First-principles data

| compound | case | theory | remark | minimum bond distance r_min(Ni–Si) [angstrom] | max. Ni-Si bond distance [angstrom] | d(Ni–C_ads) [angstrom] | surface–adsorbate Ni–Ni bond distance [angstrom] |
|---|---|---|---|---|---|---|---|
| clean NiSi(010) (Pnma setting, b the shortest axis) | surface Ni atom (bonded to 5 Si, and to C and Ni of the adsorbate; 0.3 Å above the adsorbate-free surface's top heavy atom) beside intact adsorbed Ni(CO)4, areal coverage of 0.89 per square nanometer | r²SCAN+rVV10 | the thin slab distorts; the surface is metastable, as it has a lower form; partly dissociated, with a bond stretched by over 18%; at best metastable, as a reacted form is lower | 2.34 | 2.68 | 1.86 | 2.52 |